Computed values

Formula & Space group & Case & Theory & Remark & Result \\
\hline
amorphous In-Ga-Zn oxide (In:Ga:Zn = 3:1:2) & - & O atom (neighbours Zn at 1.91 Å (which has 4 O), In at 2.04 Å (5 O), In at 2.11 Å (5 O)), defect-free, quenched sample 5 & r2SCAN & not checked against measurements; a learned potential made the glass & initial-state O 1s binding-energy shift (relative to its element's mean in the defect-free film) -0.35 eV \\
reaction Sc(acac)3* → Sc(acac)2* + acac* on Sc/Si-terminated ScSi(010) (axes c < a < b) & - & acac: acetylacetonate & r²SCAN+rVV10//rev-vdW-DF2 & this method puts whole depositions too far uphill; the program warned about an electronic state & reaction energy (each species adsorbed separately) -0.88 eV \\
Cp/TiN(100) (N/Ti-terminated) & - & surface cell area 1.07 nm² & optB88-vdW//rev-vdW-DF2 & not checked against measurements; a forced packing, past saturation & mean formation energy per adsorbate (4.7 per nm², against CH4(g) and H2(g)) 5.61 eV; mean formation energy per adsorbate (5.6 per nm², against CH4(g) and H2(g)) 6.06 eV \\
O interstitial in an O-enriched TiN(001)/a-HfO$_2$/TiN(001) stack (+5.2 O/nm²) & - & 1.5 Å from the terminating plane of the electrode at interface 1, density per area 8.6×10¹³ cm⁻² & PBEsol & one site in one model; includes another atom's leaving its site & number of Bader electrons that the electrode gains from the defect -1.46; Bader charge of the O atom -1.09 e \\
Rh3Tl2S2 & R-3m & r2SCAN structure & PBEsol & - & mean Fermi velocity 3.13 ×10⁵ m/s \\
WOI adsorbed on Si-terminated tetragonal WSi2(112) & - & - & detailed balance with unit sticking on optB88-vdW//rev-vdW-DF2 & the same calculation in rev-vdW-DF2 missed its lab check on binding energies & log10 of the desorption rate constant in s⁻¹ (200 °C) -45.6; log10 of the desorption rate constant in s⁻¹ (300 °C) -34.4; log10 of the desorption rate constant in s⁻¹ (400 °C) -26.5 \\
MoCl$_2$ + H → MoCl + HCl reaction with all species adsorbed on Mo(321) & - & - & optB88-vdW//rev-vdW-DF2 & the same calculation in rev-vdW-DF2 missed its lab check; the barrier may be far too high, as the path may not begin at the reactant's lowest pose; probably too high; only an estimate, as no saddle converged & activation barrier from the separately adsorbed reactants 2.76 eV \\
clean, atomically flat Os$_2$Al$_3$-type Ru$_2$Al$_3$(110) surface & - & smallest surface unit cell & PBEsol + Boltzmann transport & the same calculation in r2SCAN missed its lab check on pure metals & diffuseness 1 - p of electron scattering (share of drift momentum lost, 0 if specular) 0.388; added resistivity times thickness per surface of a thick film (averaged over current directions) 19.19 μΩ cm nm; added resistivity times thickness per surface of a thick film (current along [1-10]) 15.59 μΩ cm nm; added resistivity times thickness per surface of a thick film (current along [001]) 22.78 μΩ cm nm; diffuseness 1 - p of electron scattering (share of drift momentum lost, 0 if specular) (before relaxation) 0.399; added resistivity times thickness per surface of a thick film (if it were fully diffuse) 49.52 μΩ cm nm \\
Ru(0001) slab with an ordered (2×2) overlayer of O adatoms in threefold hcp positions (¼ monolayer) & - & C atom (bonded to H, O and C) of intact adsorbed MeCHO, coverage = 0.99/nm2 & r²SCAN ΔSCF on r²SCAN+rVV10 geometries & not checked against measurements & core-level C 1s binding-energy shift (relative to C bonded to H, O and C in gaseous MeCHO, after adding the adsorbate-free surface's work function) -3.29 eV; initial-state part of the C 1s shift (relative to C bonded to H, O and C in gaseous MeCHO, after adding the adsorbate-free surface's work function) 1.75 eV; final-state (screening) part of the C 1s shift (relative to C bonded to H, O and C in gaseous MeCHO, after adding the adsorbate-free surface's work function) -5.04 eV \\
amorphous HfO$_2$ surface bearing 6.7 OH groups per nm² & - & reaction O-H* + HfCl4 → O-HfCl3* + HCl at a full inhibitor layer of (dimethylamino)trimethylsilane (bound by SiMe3(NMe2) + H* → SiC3H9* + C2H7N; 2.5 per nm²), 10 Pa gas pressure, 1.19 nm² cell & transition-state theory on r²SCAN+rVV10 & not checked against measurements; one patch of a glass that a learned potential made; with estimated vibrations & Arrhenius activation energy of the reaction from the adsorbed state (250 °C) 0.97 eV; log10 of the prefactor of the reaction from the adsorbed state in s⁻¹ (250 °C) 13.1; log10 of the rate constant of the reaction from the adsorbed state in s⁻¹ (250 °C) 3.7; log10 of the reverse rate constant in s⁻¹ (250 °C) 8.4; log10 of the reaction probability per collision (250 °C) -3.0 \\
Si dangling bond (backed by three N) with added H near the interface of SiO2 on Si3N4 & - & 6.8 Å deep in a-Si$_3$N$_4$, measured from interface 1 & r2SCAN & one site in one model; a lower structure may be missing; not checked against measurements & passivation reaction energy (negative if exothermic) exchanging atoms with H2 molecules (Fermi level at mid-gap of amorphous Si3N4) -0.32 eV \\
the gas-phase dissociative electron attachment e⁻ + Si(NMe2)(OMe)2 → Si(OMe)2 + NMe2⁻ & - & - & r²SCAN-D4//ωB97X-D3(BJ) & not checked against measurements & thermochemical threshold energy at 0 K 1.60 eV \\
B$_4$C & Cm, #8 & titanium interstitial defect & r²SCAN with HSE06 band edges & a lower state may be missing; such peaks were too low in GaN & emission peak if radiative (hole capture at charge 0) 1.34 eV \\
a single Ru adatom on Ta(110) with Pd in a quarter of its top layer & - & - & r²SCAN+rVV10 & the added element's arrangement is assumed & distance to the nearest Ta atom (at its lowest site) 2.41 Å; height above the clean surface's outermost atom (at its lowest site) 1.69 Å; Bader charge (at its lowest site) -0.88 e; magnitude of its Hirshfeld spin moment (at its lowest site) 0.00 μB \\
one N atom replacing one O atom in amorphous Ga-Zn oxide (Ga:Zn atomic ratio 2:1) & - & charge +1, as N bonded to an O, with O bonded to Ga at 1.88 Å, Ga at 2.12 Å, and N bonded to Ga at 1.92 Å, Ga at 1.93 Å, Ga at 1.96 Å & r2SCAN & a learned potential made the glass & O-N bond length 1.523 Å; highest harmonic wavenumber of the defect's atoms, with the host held 850 cm-1; Bader charge of that O -0.88 e; Bader charge of that N -0.95 e \\
SiH$_2$CH$_3$ dissociation into CH$_3$ and SiH$_2$ on the Si-terminated (011) surface of PtSi (lattice axes b < a < c) & - & - & RPBE//rev-vdW-DF2 & not checked against measurements & reaction energy (each species adsorbed separately) -0.16 eV \\
Si-rich a-SiN:H with 13 at.% H (Si$_{52}$N$_{56}$H$_{16}$ model) & - & reaction Si-N + H2O → Si-OH + H-N of one molecule with one Si-N bond, precursor complex for attack at the Si of one SiN4 unit, on a typical 1.71 Å bond whose leaving N is shared by 3 Si at 105° and 117° to it & r²SCAN+rVV10 & the glass is a bond-switching model & Bader charge of the attacked Si 3.08 e; Bader charge of the leaving N -2.31 e; Bader charge of the molecule's O -1.28 e; Bader charge of the transferred H 0.62 e \\
monoclinic (P21/c) HfO2 with Al on 6.25% of the cation sites and compensating vacancies on 1.56% of the O sites & - & clamped to the polar phase's (111) plane at +1% biaxial strain, in its own lowest orientation, one quasi-random Hf30Al2O63 cell & r²SCAN+rVV10 & the monoclinic phase is strongly distorted & mean Bader charge of Al 2.59 e; mean Bader charge of Hf 2.73 e; mean Bader charge of O -1.38 e \\
amorphous In-Ga-Zn oxide (In:Ga:Zn = 5:1:6) & - & O atom (bonded to 1 In, 1 Ga and 1 Zn; 3.57 Å from the defect) at interstitial H (charge -1; as H on metal; nearest metals In at 2.1 Å, In at 2.2 Å, In at 2.2 Å, In at 2.9 Å and Zn at 2.9 Å) & r2SCAN & such values missed their lab check; a learned potential made the glass; usually not the lowest form at this charge & quadrupole coupling C_Q of ¹⁷O 4.00 MHz; field-gradient asymmetry η 0.74 \\
CH$_3$NH(a) → CH$_2$NH(a) + H(a) on the Si-terminated (111) face of CoSi$_2$ & - & - & r²SCAN+rVV10//rev-vdW-DF2 & the same calculation in rev-vdW-DF2 missed its lab check & activation barrier from the adsorbed reactant 1.54 eV \\
gaseous WH5 & - & name: tungsten pentahydride & ωB97X-D3(BJ) & - & zero-point energy 0.953 eV; lowest harmonic wavenumber 281 cm-1; highest harmonic wavenumber 2112 cm-1 \\
antipolar orthorhombic (Pbca) Hf$_{0.5}$Zr$_{0.5}$O$_2$ with Ge on 3.12% of cation sites and uncompensated O vacancies on 3.12% of O sites & - & zero external stress, random alloy modelled by one Zr$_{16}$Hf$_{15}$GeO$_{62}$ SQS & LDA & not checked against measurements & energy relative to the polar Pca21 phase -7.1 meV per formula unit \\
gas-phase formation of W(NH$_2$NH)F$_5$ and HF from WF$_6$ and N$_2$H$_4$ by protonolysis & - & - & ωB97X-D3(BJ) & - & W-N distance (new bond in the first product) 1.98 Å; W-N Mayer bond order (new bond in the first product) 1.60; Hirshfeld charge on the W in the first product 0.84 e; H-F distance (new bond in the second product) 0.93 Å; H-F Mayer bond order (new bond in the second product) 0.97 \\
gaseous GeMe(vinyl) & - & name: methyl(vinyl)germanium & B2GP-PLYP-D3(BJ)//ωB97X-D3(BJ) & not checked against measurements & vertical ionization energy 8.25 eV; adiabatic ionization energy 7.79 eV; vertical electron affinity 0.54 eV; adiabatic electron affinity 0.71 eV; anion vertical detachment energy 0.79 eV \\